Calculations on CH7N7O4 (space group Pc, no. 7) (under an applied pressure of 1 GPa) with LAK yield an electron band mass of 4.85 m0. With HSE06 hybrid DFT, we obtain for TiNbC (space group P3m1) (P3m1 order with 50% unlike pairs) a calculated Eg of 0.00 eV. With TM, we obtain for beta-Mn-type Mo3Al2C (+1.5% equibiaxial strain in (110)) a N(E) within ~0.4 eV of EF of 0.654 states/eV per atom. With TM, we obtain for CrAu5 (space group Cmmm, no. 65) a N(E) within ~0.2 eV of EF of 0.408 states/eV per atom, a near-EF spin polarization of 3.50 % and a highest spin magnetic moment among all atomic sites of 3.701 μB. With PET-MAD-S 1.6 (machine-learned potential), we obtain for MgLaPt2Al2 (space group P-3m1, no. 164) a heat of formation of -1.03 eV per atom. With WC, we obtain for Mn3As (space group P6322, no. 182) (remark: not the ground state) a magnetic moment per atom of 1.50 μB per atom. Calculations on Fe2ZnGa (space group I4/mmm, no. 139) with AM05 yield a N(E) within ~0.4 eV of EF of 0.676 states/eV per atom and a highest spin magnetic moment among all atomic sites of 2.274 μB. Calculations on HfNbCoSi2 (space group C2/m) (-3% biaxial strain in the (010) plane) with r2SCAN meta-GGA yield a N(E) within ~0.2 eV of EF of 0.518 states/eV per atom, an energy difference ΔE with respect to the unstrained lattice of 28.52 meV/atom and a mean in-plane normal stress in the tension-positive convention of -10.75 GPa. With r2SCAN+rVV10, we obtain for C4H6N6O3 (space group C2/c, no. 15) a heat of formation of -0.11 eV per atom. With r2SCAN meta-GGA, we obtain for PdPt6 (space group C2/m, no. 12) a mean distance between the platinum site and the 12 closest atoms of 2.785 Å. Calculations on L12-ordered Au3Cu (+2% equibiaxial strain in (111)) with EAM (force field) yield an energy difference ΔE with respect to the unstrained lattice of 7.544 meV/atom and a mean in-plane normal stress in the tension-positive convention of 3.675 GPa. Calculations on NdCu2GeP (space group I4mm, no. 107) with PBEsol+U+SOC yield a magnetic moment per atom of 0.64 μB per atom.